Computed values

With DFT-r2SCAN, we obtain for AgOF (P-1) a theoretical direct gap Eg^dir of 0.98 eV. With r2SCAN + SOC, we obtain for CuZn3InS5 (P1) (remark: The undoped crystal's own electrons and holes change the coefficient by 10 μV/K or more up to 10¹⁸ per cm³ at 900 K, and the second set's often at heavier doping and lower temperature too. Those values hang on the gap, and on giving electrons and holes the same relaxation time. r2SCAN usually makes a gap too narrow. HSE06 gives these bands a gap of 2.18 eV) a S (undoped, highest-σ direction, 900 K) of -644 μV/K, a 900 K undoped thermopower along the axis of second-highest σ of -600 μV/K and a zero-doping Seebeck coefficient at 900 K in the third most conductive principal direction of -710 μV/K. With DFT-r2SCAN, we obtain for Ca5TiN4F2 (Amm2) a C44 of 19.0 GPa, a C55 of 23.5 GPa and a C66 of 31.5 GPa. Calculations on tellurium trioxide (TeO3) (Pnna) with DFT-r2SCAN yield a position of the strongest infrared absorption band of 428 cm-1, a maximum IR mode intensity of 459 km/mol, a total IR intensity of 2854 km/mol and a highest longitudinal-optic (LO) polar mode frequency of 844 cm-1. With r2SCAN+rVV10, we obtain for EuPSe3 (P21/c) (for T = 600 K) a lattice thermal conductivity of 0.64 W/m·K, an isotopically pure κph of 0.64 W/m·K, a κL at 100 nm grain size of 0.55 W/m·K, a lattice thermal diffusivity αL of 0.41 mm²/s, an isochoric heat capacity Cv of 1.57 MJ/(m³ K) and a heat-capacity-weighted relative anharmonic linewidth (% of phonon frequency) of 4.5. With HSE06 + SOC, we obtain for hole transport in RbKS (Pnma) a thermoelectric power at 600 K and a carrier density of 1e+18 cm⁻³ of 798 μV/K, a thermoelectric power at 600 K and a carrier density of 1e+19 cm⁻³ of 599 μV/K, a thermoelectric power at 600 K and a carrier density of 1e+20 cm⁻³ of 402 μV/K and a thermoelectric power at 600 K and a carrier density of 1e+21 cm⁻³ of 215 μV/K. Calculations on Y2Ni2In (Cmmm) with DFT-r2SCAN yield a phonon energy ħω below which 50% of the resistivity ρ(77 K) arises of 13 meV. With HSE06 + SOC, we obtain for electrons as charge carriers in Mg2InTaO6 (R3) a thermoelectric power at 300 K and a carrier density of 1e+18 cm⁻³ of -603 μV/K, a thermoelectric power at 300 K and a carrier density of 1e+19 cm⁻³ of -405 μV/K, a thermoelectric power at 300 K and a carrier density of 1e+20 cm⁻³ of -214 μV/K and a thermoelectric power at 300 K and a carrier density of 1e+21 cm⁻³ of -73 μV/K. With DFT-r2SCAN, we obtain for CaSbF5 (Cc) a Kurtz–Perry effective second-harmonic generation coefficient dKP of 0.55 pm/V, a maximum second-order NLO coefficient d for co-polarized fundamental and SH waves of 0.77 pm/V and a Miller's delta of 0.226 pm/V. Calculations on holes in β-RuP4 (P-1) with HSE06 + SOC yield a thermoelectric power at 600 K and a carrier density of 1e+18 cm⁻³ of 692 μV/K, a thermoelectric power at 600 K and a carrier density of 1e+19 cm⁻³ of 494 μV/K, a thermoelectric power at 600 K and a carrier density of 1e+20 cm⁻³ of 298 μV/K and a thermoelectric power at 600 K and a carrier density of 1e+21 cm⁻³ of 117 μV/K. With DFT-r2SCAN, we obtain for Y3ScO6 (R-3) a frequency of the strongest Raman-active phonon of 340 cm-1, an area percentage of the strongest Raman peak of 22, a Raman efficiency (strongest line) of 64 ×10⁻⁹ per cm per sr, a total Raman scattering efficiency of 290 ×10⁻⁹ per cm per sr and a directionally averaged high-frequency permittivity of 3.86. With DFT-r2SCAN, we obtain for ceria (CeO2) (for T = 600 K) a cubic anharmonic force as a percentage of the harmonic force at classical thermal displacements of 18, a four-phonon percentage of the total scattering rate of heat-carrying phonons of 9 and a percent of lattice heat conduction due to interband phonon tunneling of 8.